First-principles data

RPBE on r2SCAN geometries predicts that Zn_Ti in a-Ti35Al15N50 (sample mean, one value per site) (remark: not checked against measurements; a learned potential made the glass; other atoms move most in some hops; only 2 sites gave a value; sites were chosen for an easy hop of the host's atom) has a jump barrier into an adjacent titanium vacancy of 0.45 eV. RPBE on r2SCAN geometries predicts that B_Ti in a-TiB2 (sample mean, one value per site) (remark: not checked against measurements; a learned potential made the glass; some hops don't start from their lowest state; some hops end in hardly any well; sites were chosen for an easy hop of the host's atom) has a jump barrier into an adjacent titanium vacancy of 0.72 eV. r2SCAN predicts that K substituted at the Ti position in non-crystalline TiB₂ (site average) (remark: not checked against measurements; a learned potential made the glass; sites were chosen for an easy hop of the host's atom) has a jump barrier into an adjacent titanium vacancy of 0.71 eV. r2SCAN predicts that Pd on Ti's site in amorphous Ti38B25N37 (mean over sites) (remark: not checked against measurements; a learned potential made the glass; sites were chosen for an easy hop of the host's atom) has a jump barrier into an adjacent titanium vacancy of 0.64 eV. RPBE on r2SCAN geometries gives Sn on Ti's site in amorphous Ti47N33O20 (mean over sites) (remark: not checked against measurements; a learned potential made the glass; some hops don't start from their lowest state; sites were chosen for an easy hop of the host's atom) a jump barrier into an adjacent titanium vacancy of 0.56 eV.